Formula; Space group; System; Functional; Remark; Result
SiPCl; P1; +0.8% uniaxial strain along [001]; GLLB-SC; doubtful; mean electron mass 0.99 electron masses
ordered Sn0.75Si0.25O2; R-3; +1.6% biaxial strain parallel to (0001); GGA-PBEsol; -; "hole mass (harmonic mean over directions) 2.100 m_e; energy relative to the unstrained cell 7.755 meV/atom; mean in-plane stress, positive in tension 7.818 GPa"
ordered SrHf0.5Ti0.5O3; Amm2; -; WC; doubtful; hole mass (harmonic mean over directions) 1.354 m_e
cubic TiS2; Fd-3m; at 6 GPa; GGA-PBE; -; lowest optical phonon at the zone centre (negative if imaginary) 98.41 cm⁻¹
ordered InSe0.75S0.25; P3m1; -; r2SCAN+D3(BJ); -; energy of formation -0.7 eV per atom
HgZnSTe; R3m; +1.5% uniaxial strain along [11-20], other dimensions held; GGA-PBE; -; "mean distance to the nearest neighbour 2.574 Å; shortest distance from Te to its first shell of neighbours 2.673 Å; longest distance from Te to its first shell of neighbours 2.815 Å"
Pt1 Zn2; Fm-3m; -; GGA-PBEsol; -; volume 17 Å³ per atom
Bi1 Na2 O6 P1; R-3; -; GGA-PBEsol; -; "density 5.938 g/cm³; mean distance to the nearest neighbour 1.877 Å; lattice constant a 5.377 Å; lattice constant c 12.80 Å; mean distance from the P site to its 6 nearest neighbours 1.733 Å"